First-principles data

Compound  System  Theory  Remark  Core-level Zr 3d5/2 binding-energy shift (relative to the substrate's own line) [eV]
clean (-111) face of ZrO₂ in the monoclinic phase  surface Zr atom (bonded to 6 O, and to N of the adsorbate; 0.9 Å below the adsorbate-free surface's top heavy atom; one of 2 alike) beside intact adsorbed Sn(NMe2)4, coverage 0.75 per nm²  PBEsol ΔSCF on r2SCAN+rVV10 geometries  its lab check passed, but had no case like this; less sure, as electrons probably drifted into a level that the hole pulls down; less sure for a transition metal in a compound  -0.29